DFT results

r2SCAN on HSE06 geometries run on ordered Hf0.5Zr0.5O2 (Pc), Pt_Hf, polar orthorhombic, layer-by-layer Hf/Zr ordering on (001), defect charge +1, total spin 1/2, defect point group ≈ C1 finished: total spin population on the Hf atoms = 0.00 electrons, total spin population on the O atoms = 0.68 electrons, total spin population on the Pt atoms = 0.32 electrons, total spin population on the Zr atoms = 0.00 electrons
DD-PBE0 on HSE06 geometries run on monoclinic hafnia, (Nb_Hf + Lu_Hf) complex, charge state +1, total spin 1/2, approximate point group C1 finished: total spin population on the Hf atoms = -0.03 electrons, total spin population on the Lu atoms = 0.00 electrons, total spin population on the Nb atoms = 0.00 electrons, total spin population on the O atoms = 1.04 electrons